Computed values

Calculations on Hf₃ZrSe₈ (P-3m1) with PBE+D3(BJ) yield a lattice constant a of 3.719 Å and a lattice constant c of 24.28 Å. With GGA-PBE, we obtain for a (110)-oriented surface of Mn₂GaAl (Pmmm) (10.9 Å thin film) (remark: doubtful) a density of states at the Fermi level of 0.689 states/eV per atom and a spin polarisation near the Fermi level of -23.85 %.